First-principles data

Formula & Space group & Method & Remark & net magnetization [μB per atom] \\
\hline
DySCl & P21/c & r²SCAN & 4f moments left out & 0.0 \\
AlWCl8 & Cmcm & r2SCAN+U+rVV10 & the magnetic order is undecided & 0.1 \\
SbPO4 & P21/m & GGA-PBE & - & 0.0 \\
Li$_{2}$CaSiSe$_{4}$ & I$\bar{4}$2m & r2SCAN+rVV10 & - & 0.0 \\
KBa$_{2}$GdTe$_{4}$ & I4/mmm & r2SCAN+rVV10 & - & 0.0 \\
Zr$_{4}$PtSi$_{2}$ & Cmmm & r²SCAN & - & 0.0 \\
Cs$_{2}$CdPdCl$_{6}$ & I4/mmm & r2SCAN+rVV10 & - & 0.0 \\
cadmium zirconate & Pnma & r²SCAN & - & 0.0 \\
UTaTe8 & P4/mcc & r²SCAN & the magnetic order is undecided & 0.0 \\
Lu6FeSb2 & P-62m & GGA-PBE & - & 0.1 \\
Ac4C2Cl5 & C2/m & r²SCAN & - & 0.0 \\
Mn$_{3}$(CO$_{3}$)F$_{5}$ & P$\bar{6}$2m & r2SCAN+U & - & 0.0 \\